DFT results

Formula & System & Method & Remark & Result \\
\hline
substitutional S on the O site near the interface of amorphous Al2O3 on monolayer MoS2 & 6.6 Å into the amorphous Al2O3 from interface 1, at a site bonded to 3 Al & HSE06+D3(BJ) & one site in one model; one charge is only metastable; this method missed its lab check & Fermi level at the +1/0 charge-state crossover, relative to the monolayer MoS2 VBM -0.07 eV; trap depth ε(+1/0) below the monolayer MoS2 CBM 2.19 eV; (+1/0) charge transition level above the VBM of amorphous Al2O3 0.77 eV; E_c − E(+1/0), amorphous Al2O3 4.67 eV \\
interstitial H near the interface of amorphous HfO2 on monolayer MoS2 & 0.5 Å into the amorphous HfO2 from interface 2, bonded to 1 O at charge +1, bonded to 1 Hf at charge -1 & TASK & one site in one model; one charge is only metastable; the same calculation in HSE06 missed its lab check & Fermi level at the +1/-1 charge-state crossover, relative to the monolayer MoS2 VBM 2.92 eV \\
near-interface V_N–F complex for h-BN on single-layer MoS2 & 1.8 Å into the h-BN from interface 1 & TASK & one site in one model; one charge is only metastable; includes a wider rearrangement of the stack; the same calculation in HSE06 missed its lab check & Fermi level at the +2/+1 charge-state crossover, relative to the monolayer MoS2 VBM 1.77 eV \\
V_S + H near the interface of amorphous SiO2 on single-layer MoS2 & 1.5 Å into the monolayer MoS2 from interface 1 & HISS & one site in one model; the same calculation in HSE06 missed its lab check & Fermi level at the +1/0 charge-state crossover, relative to the monolayer MoS2 VBM 0.48 eV; Fermi level at the 0/-1 charge-state crossover, relative to the monolayer MoS2 VBM 1.24 eV \\